Computed values

1. LiMgBi [P4/nmm]: DFT-PBE N(E) within ~0.4 eV of E_F 0.203 states/eV per atom
2. Li2CuSb [F-43m]: MACE-MPA-0 (machine-learned potential) enthalpy of formation -0.42 eV/atom
3. ScVSiGe [Pm], 1/1 superlattice: DFT-PBE V/N 16.1 Å3/atom
4. CoPdNi2 [P2/m]: EAM (force field) compression modulus 161 GPa
5. SnS2, two-dimensional crystal, bilayer, 180° twist, S on top of S: PBE+D3(BJ) IP 6.74 eV
6. TiWCo4Al2 [P4/mmm], 2/2 superlattice: rSCAN N(E) within ~0.4 eV of E_F 0.397 states/eV per atom, near-E_F spin polarization 81.82 %, maximum atom-resolved spin moment 1.325 μ_B
7. InGaS2, two-dimensional crystal, bilayer, parallel stacking, S over Ga: PBE+D3(BJ) (remark: doubtful) conduction band minimum below the vacuum level 4.25 eV
8. Sc2TaNbO8 [P2], 1/1 superlattice: MACE-MPA-0 (machine-learned potential) enthalpy of formation -3.28 eV/atom
9. NbMoCr2Al2C2 [P3m1], 2/2 superlattice: DFT (LDA) (remark: doubtful: differences from other cells or methods may come from unequal k-meshes, smearings or other settings) N(E) within ~0.4 eV of E_F 0.668 states/eV per atom
10. MnPtPdNi [Pmmm]: PET-OMat-S (machine-learned potential) enthalpy of formation -0.25 eV/atom
11. VS2, two-dimensional crystal, bilayer, parallel stacking, S above a hollow site: DFT (LDA) N(E) within ~0.2 eV of E_F 0.936 states/eV per atom, near-E_F spin polarization -4.67 %, maximum atom-resolved spin moment 0.137 μ_B
12. MnFeCo6 [Pmm2], 1/1 superlattice: DFT-PBE (remark: doubtful) magnetic moment 1.05 μ_B/atom
13. Hf2C [P42/mnm]: DFT-PBE N(E) within ~0.4 eV of E_F 0.568 states/eV per atom
14. In2SeS, two-dimensional crystal: HSE06@PBE (remark: doubtful) conduction band minimum below the vacuum level 4.09 eV
15. HfZrN2 [C2/m]: WC N(E) within ~0.4 eV of E_F 0.303 states/eV per atom
16. HfZrTiSnO8 [C222], 2 + 2 superlattice: DFT-PBEsol (remark: doubtful) orientationally averaged effective hole mass (harmonic average) 4.275 m_e
17. LaYNi2C4 [Pmm2], 1 + 1 superlattice: DFT (LDA) N(E) within ~0.4 eV of E_F 0.376 states/eV per atom
18. Cd2ZnSeSTe [Pmn21], 2 + 2 superlattice: DFT-PBE density ρ 5.159 g/cm^3, mean nearest-neighbor separation 2.572 angstrom, lattice parameter a 4.287 angstrom, b 8.697 angstrom, c lattice constant 18.26 angstrom, average distance between S and its 4 nearest neighbours 2.557 angstrom
19. TaNbW2Ge2Si6 [Pc], 2/2 superlattice: DFT-PBEsol N(E) within ~0.4 eV of E_F 0.254 states/eV per atom
20. GeSi2C3 [P63mc]: PET-OMat-S (machine-learned potential) V/N 11.0 Å3/atom
21. chalcopyrite MgGeAs2: DFT-r2SCAN electron effective mass 0.10 m_e
22. Mg2SeSO2 [R3m], 2/2 superlattice: MACE-MPA-0 (machine-learned potential) enthalpy of formation -1.35 eV/atom
23. Li6O2BrCl [P4/mmm], 1/1 superlattice: DFT (LDA) (remark: doubtful) electron effective mass 0.41 m_e
24. CsSnI2Br [Pmmm]: DFT-PBEsol V/N 42.4 Å3/atom
25. cubic perovskite LaAlO3: DFT (LDA) computed band gap 3.43 eV [experiment: LaAlO3 (perovskite): band gap = 5.6 eV (d-state bandgap)]
26. Pd2Cu2InSnBi2 [P3m1], 1 + 1 superlattice: DFT-r2SCAN V/N 20.7 Å3/atom
27. Ge2SnSiO8 [P1], 1/1 superlattice: MACE-MPA-0 (machine-learned potential) enthalpy of formation -2.01 eV/atom
28. GaSe, two-dimensional crystal, bilayer, one layer rotated by 180°, Se directly above Ga: DFT-r2SCAN IP 5.75 eV
29. Ce2TeI2, two-dimensional crystal, bilayer, parallel stacking, I over Te: PBE+D3(BJ) lattice parameter a 4.349 angstrom, mean nearest-neighbor separation 3.145 angstrom, z_max − z_min of the atomic positions 18.58 angstrom, centre-to-centre interlayer spacing 10.91 angstrom
30. InS, two-dimensional crystal: PBE+rVV10L conduction band minimum below the vacuum level 4.61 eV
31. CoTe2, sheet, two layers, parallel, Te over Co: DFT-r2SCAN E_vac − E_F 5.11 eV
32. TaS2, two-dimensional crystal, bilayer, parallel stacking, S above a hollow site: PBE+D3(BJ) E_vac − E_F 5.95 eV